Calculated properties

Formula, Space group, Theory, Effective mass of electrons [m0]
ordered Cs0.5K0.5NbO3, R3m, AM05, 1.46
Mg3Zn3Se4Te2, P3m1, AM05, 0.16
ZnHfS3, R-3c, LDA, 0.36
ordered HgS0.75Te0.25, Pmn21, HISS+SOC, 0.06